Simulation summary

With r²SCAN, we obtain for a Hf_Zr center in Zr₃ScO in R3̄m, rhombohedral (1 in 21) an energy of substitution of 0.18 eV.
With SCAN0, we obtain for AlYO₃ in Pnma, orthorhombic a calculated bandgap of 8.60 eV.
Experiment gives TeO3 (R-3c) a formation enthalpy of -348 kJ/mol (298 K). With r²SCAN, we obtain for β-TeO₃ an E_f of -0.93 eV/atom.
Calculations on a Ga_Al center (next to 6 Al and 6 Nb) in Al₅Nb₃ in P4/mmm, tetragonal (1 in 20) with GGA-PBEsol yield an energy of substitution of 0.05 eV.
With r²SCAN, we obtain for a neutral V_As center (site 4 of 6) in ordered InP₀.₁₂₅As₀.₇₅Sb₀.₁₂₅ in Cm, monoclinic (32-atom cell) a calculated gap between the highest occupied and lowest unoccupied levels of 0.000 eV.
With HSE, we obtain for a neutral V_Te center in ordered CdS₀.₆₂₅Se₀.₁₂₅Te₀.₂₅ in Pmm2, orthorhombic (32-atom cell, from the pure elements) (remark: doubtful: it includes the strain energy of another functional's geometry) a defect formation enthalpy ΔH_f of 2.79 eV.
Calculations on Al₃CuRu₂ in P4/mmm, tetragonal with AM05 yield a mean density of states in a window of roughly ±0.2 eV centred on E_F of 0.373 states/eV per atom.
Calculations on a NiYGe₂(100) slab in Cmcm, orthorhombic (8.1 Å film) with GGA-PBEsol yield an E_surf of 1.42 J m-2.
With GAM, we obtain for a (101)-cut slab of AlAg₆ (about 9 Å thick ({771} on the underlying cubic axes), with Au for the outermost Ag) (remark: doubtful) a mean density of states in a window of roughly ±0.2 eV centred on E_F of 0.307 states/eV per atom.
Calculations on a neutral Bᵢ center in Al₇NiTi₄ in Immm, orthorhombic (36-atom cell, from the pure elements) with HSE (remark: doubtful: it includes the strain energy of another functional's geometry) yield a defect formation enthalpy ΔH_f of 0.49 eV.
Calculations on a GaRh₂Ta(110) slab in P4/mmm, tetragonal (6.1 Å film) with GGA-PBEsol yield a mean density of states in a window of roughly ±0.2 eV centred on E_F of 0.669 states/eV per atom.
With HISS, we obtain for a (001)-cut slab of GaInCa₃ (about 8 Å thick ({110} on the underlying tetragonal axes), with Ba for the outermost Ca) a calculated bandgap of 0.00 eV.
Calculations on a Zn_Al center (site 3 of 4) in ordered Ga₀.₂Al₀.₈P₀.₄As₀.₆ in Cm, monoclinic (1 in 12) with HSE (remark: doubtful: it includes the strain energy of another functional's geometry) yield an energy of substitution of 1.80 eV.
Calculations on HfNbCSn in P63mc with MACE-MPA-0 (machine-learned potential) yield an elastic stiffness c44 of 99.42 GPa, a Hill-averaged Poisson ratio of 0.276, a v_L (polycrystal) of 5.511 km/s, a v_t (polycrystal) of 3.064 km/s and an elastic Debye temperature θ_D of 396.6 K.
With r2SCAN+rVV10, we obtain for Ru substituting for Zr in 1T-ZrTe2 in P-3m1 (1 in 9) a mean density of states in a window of roughly ±0.4 eV centred on E_F of 0.324 states/eV per atom.
With SOGGA, we obtain for the (100) surface of Li2SrGeS4 in I-42m (6.5 Å film) (remark: doubtful: it includes the strain energy of another functional's geometry) an E_surf of 0.46 J m-2.
Calculations on a ReTl₂Cl₆(111) slab in Fm3̄m, cubic (5.6 Å film) with HSE (remark: not the ground state) yield an E_surf of 0.04 J m-2.
With HSE, we obtain for an AlNi₄(001) slab in I4/m, tetragonal (3.5 Å film) a work function of 4.75 eV.
Calculations on a GaNi₂La₂(100) slab in P4/mbm, tetragonal (7.2 Å film) with r²SCAN yield a mean density of states in a window of roughly ±0.2 eV centred on E_F of 0.670 states/eV per atom.
With r²SCAN, we obtain for MoLa₂MgO₆ in R3̄, rhombohedral a mean density of states in a window of roughly ±0.4 eV centred on E_F of 0.306 states/eV per atom, a spin polarization near the Fermi level of 100 % and a largest atomic spin magnetic moment of 1.207 μB.
With DFT-LDA, we obtain for a Pd₂ScY(110) slab in P4/mmm, tetragonal (4.7 Å film) (remark: doubtful) a mean density of states in a window of roughly ±0.2 eV centred on E_F of 0.835 states/eV per atom.
With SG4, we obtain for an ordered Mg₀.₅Hg₀.₂₅Zn₀.₂₅Te(112̄0) slab in P3m1, trigonal (6.7 Å film) an electron affinity of 3.49 eV.
With OFR2, we obtain for W substituting for Nb in delta′-NbN in P63/mmc (1 in 18) a mean density of states in a window of roughly ±0.4 eV centred on E_F of 0.175 states/eV per atom.
Calculations on a Pt₄Ta₃(110) slab in I4/mmm, tetragonal (11.9 Å film) with WC yield a work function of 4.72 eV.